Simulation summary

[ωB97X-D3(BJ)] reactant complex of the gas-phase ligand exchange Pt(MeCp)(CH3)3 + AlH3 → PtH(MeCp)(CH3)2 + AlH2(CH3), singlet state: Pt-C bond length (bond that breaks during the reaction) = 2.03 Å, Mayer bond order for the platinum–carbon bond that undergoes cleavage in the reaction = 0.99, Al-H bond length (bond that breaks during the reaction) = 1.69 Å, Mayer bond order for the aluminum–hydrogen bond that undergoes cleavage in the reaction = 0.47, Pt-H bond distance (bond that forms during the reaction) = 1.72 Å, MBO of the Pt–H bond that forms in the reaction = 0.44
[ωB97X-D3(BJ)] Pt(CH2CHCH2)2 + Al(CH3)3 → Pt(CH2CHCH2)(CH3) + Al(CH2CHCH2)(CH3)2 (gas-phase ligand exchange): new Pt–C bond length in the first product = 2.04 Å, BO_Mayer(Pt–C) of the new bond in product 1 = 0.95, Pt Hirshfeld charge (first product) = 0.24 e, Al-C distance (new bond, second product) = 2.00 Å, second-product Mayer bond order for the newly created Al–C bond = 1.48, Hirshfeld charge of the aluminum atom in the second product = 0.49 e